DFT results

We ran r²SCAN+U on monoclinic CaLaMnTiO6 in Pc, No. 7 and found that its La 5d orbital occupancy per atom is 1.2, its DOS-weighted average of E − E_VBM over occupied La 5d states is -4.18 eV, its La 4f orbital occupancy per atom is 0.2, its DOS-weighted average of E − E_VBM over occupied La 4f states is -3.11 eV, its Mn 3d orbital occupancy per atom is 4.9 and its DOS-weighted average of E − E_VBM over occupied Mn 3d states is -4.29 eV. We ran r2SCAN meta-GGA on orthorhombic BaNiPaS3 in Cmcm, No. 63 and found that its hole mass along the a-axis is 1.2 m0, its hole effective mass along b is 3.0 m0 and its hole effective mass along the c axis is 3.1 m0. We ran r2SCAN meta-GGA on orthorhombic YCo2SnC in Cmcm, No. 63 and found that its enthalpy of formation is -0.26 eV/atom. We ran r²SCAN+U on orthorhombic BiMnO3 in Pnma, No. 62 and found that its electron effective mass along the b axis is 0.71 m0, its effective mass of electrons along the crystallographic c axis is 5.2 m0 and its electron effective mass along [100] is 5.9 m0.